First-principles data

Crystal; Case; Theory; Remark; Result
clean Cu(111); "reaction [C6H13S]* + Hf(NMe2)4 → NMe2* + [C6H13S]Hf(NMe2)3 (Hf(NMe2)4 = tetrakis(dimethylamido)hafnium) at a full inhibitor layer of hexanethiol (bound by HexSH → C6H13S* + ½ H2; 6.1 per nm²), at a gas pressure of 10 Pa, in a 1.48 nm² simulation cell"; transition-state theory on r2SCAN+rVV10; "not checked against measurements; a surface atom is drawn up, over an unknown barrier; an inhibitor lifts off the surface, over an unknown barrier; from a constrained structure, not a true saddle; with estimated vibrations"; "Arrhenius activation energy referenced to the adsorbed state at 250 °C 3.97 eV; log10 of the attempt frequency for reaction from the adsorbed state in s⁻¹ at 250 °C 9.9; log10 of the first-order rate constant for reaction of the adsorbed species, in s⁻¹, at 250 °C -28.3; base-10 logarithm of the reactive sticking coefficient, 250 °C -43.9"
amorphous SiO2 surface with an OH density of 4.1 nm⁻²; "reaction O-[C3H9Si]* + Ru(EtCp)2 → O-Ru(EtCp)* + [C3H9Si]EtCp (Ru(EtCp)2 = bis(ethylcyclopentadienyl)ruthenium) at a full inhibitor layer of hexamethyldisilazane (bound by SiMe3(NHSiMe3) + H* → SiC3H9* + SiC3H11N; 2.8 per nm²), less one molecule per cell,, supercell area of 1.45 nm²"; HSE06-D3(BJ)//r2SCAN+rVV10; "not checked against measurements; one patch of a glass that a learned potential made; the separated products may be too high; the slab has a lower form"; ΔE_rxn (separated reactants → separated products) 3.64 eV